Compound & Space group & Case & Theory & Remark & Result \\
\hline
TaNb2Mo3 & Amm2 & (110) surface, 7.8 Å film & DFT (PBEsol) & - & surface energy 3.14 J/m² \\
InAl7PAs7 & Cm & neutral H interstitial, 32-site supercell, all Δμ = 0 relative to the elemental phases & DFT (r2SCAN) & - & formation energy 2.06 eV \\
BaHg2 (110) surface & Imma & slab thickness = 10.8 Å & DFT (r2SCAN) & - & surface energy 0.56 J/m² \\
CaIrO3 (0001) surface & R-3 & slab thickness = 9.7 Å & optB88-vdW & - & net magnetic moment 0.20 μB per atom \\
FeSbSe & P21/c & - & hybrid DFT (HSE06) & - & theoretical smallest direct gap 1.446 eV \\
Ba5SrTi4O14 & Amm2 & - & GW (G0W0@r²SCAN) & - & theoretical band gap 3.54 eV \\
TiS & P63/mmc & Ru substituting for Ti, 1 in 18 & OFR2 & - & density of states within about 0.4 eV of the Fermi level 0.686 states/eV per atom \\
TiWCo3Pt3 & P-4m2 & - & PBEsol+DMFT & - & theoretical band gap 0.00 eV \\
ScPt6In & P4/mmm & Cd-for-In substitution, 1 out of 4 & DFT (PBEsol) & - & density of states within about 0.4 eV of the Fermi level 0.635 states/eV per atom \\
Zr3TaSe8 & R-3m & - & r²SCAN+D3(BJ) & - & formation energy -1.38 eV per atom \\
CaScHf2N4 & Imma & - & MS0 & - & theoretical band gap 0.00 eV \\
LiAgAlGaS4 & I-4 & - & hybrid DFT (HSE06) & - & elastic constant C44 33.74 GPa; energy of mixing from LiAgAl2S4 and LiAgGa2S4 in the I-4 structure 2.067 meV/atom; Poisson's ratio (Hill average) 0.313; longitudinal speed of sound in a polycrystal 5.072 km/s; transverse speed of sound in a polycrystal 2.648 km/s; elastic Debye temperature 320.9 K \\
MnFePd3Ni3 & Pmmm & - & DFT (PBEsol) & - & density of states within about 0.4 eV of the Fermi level 0.768 states/eV per atom; spin polarisation near the Fermi level -27.99 %; largest spin moment on one atom 3.648 μB \\
Mo2S2SeTe & Cm & - & rev-vdW-DF2 & - & hole mass (harmonic mean over directions) 1.154 m_e \\
MgAu2F8 & C2/m & - & r²SCAN+rVV10 & doubtful & hole mass (harmonic mean over directions) 5.113 m_e \\
Hf8CN7 & P2/m & neutral N self-interstitial, 32-atom supercell & DFT (r2SCAN) & - & largest shift of a host atom 0.254 Å \\
HfMoN & P3m1 & neutral vacancy on the Hf sublattice, 27-atom supercell & DFT (r2SCAN) & - & mean outward shift of the defect site's first shell of neighbours -0.007 Å; largest shift of a host atom 0.075 Å \\
LiO & P42/mnm & neutral Li vacancy, 32-atom cell & PBEsol+SOC & - & net spin moment of the cell 1 μB; largest spin moment on one atom 0.294 μB; largest orbital moment on one atom, in size 0.004 μB \\
SmTiGe (100) surface & I4/mmm & slab thickness = 6.0 Å & PBEsol+DMFT & - & largest lasting moment of a d shell in the paramagnet 0.577 μB; largest instantaneous moment of a d shell 1.752 μB; mass enhancement of the quasiparticles 1.253 \\
Zr3TiNb2Sn2Pb & Amm2 & - & OFR2 & doubtful: it includes the strain energy of another functional's geometry & formation energy -0.25 eV per atom \\
YTaN2 & Pnma & - & DFT (PBEsol) & - & density of states within about 0.4 eV of the Fermi level 0.245 states/eV per atom \\
NbSe2 & P63/mmc & Si-for-Se substitution (site 2 of 2), 1 out of 32 & r²SCAN+D3(BJ) & doubtful & substitution energy 2.62 eV \\
2H-BaNiO3 & P63/mmc & - & DD-r²SCANH & - & theoretical widest gap near the Fermi level 3.606 eV; theoretical gap between filled and empty levels 3.606 eV \\
Ca6Pd5Ag & - & (010) film, about 15 Å thick ({110} on the underlying cubic axes), with Sr for the outermost Ca & hybrid DFT (HSE06) & - & density of states within about 0.2 eV of the Fermi level 0.288 states/eV per atom \\
Sc2S3 & - & Bi-for-S substitution (3-fold site) in a sheet, 1 out of 21 & TASK & - & net spin moment of the cell 1 μB; largest spin moment on one atom 0.405 μB \\
CaZnIn5 & P4/mmm & Y-for-Ca substitution, 1 out of 4 & DFT (PBEsol) & - & density of states within about 0.4 eV of the Fermi level 0.400 states/eV per atom \\
Ta6Nb2CN3 & P2/m & Mo substituting for Nb, 1 in 4 & r²SCAN+SOC & doubtful: it includes the strain energy of another functional's geometry & substitution energy 1.06 eV \\
BaSr2Ag6 (10-10) surface & P6/mmm & slab thickness = 14.2 Å & DFT (r2SCAN) & - & work function 3.24 eV \\
Sb4Se3 & R-3m & neutral Sb self-interstitial, 28-atom supercell & r²SCAN+D3(BJ) & - & largest shift of a host atom 1.046 Å \\
Fe3Pt (100) surface & I4/mmm & slab thickness = 9.1 Å & DFT (r2SCAN) & - & work function 4.39 eV \\
Ir2Co5 & R-3m & - & MACE-MPA-0 (machine-learned potential) & - & lowest optical phonon at the zone centre (negative if imaginary) 46.86 cm⁻¹ \\
CdZnS2 & Pmc21 & - & DFT (LDA) & - & theoretical band gap 1.18 eV \\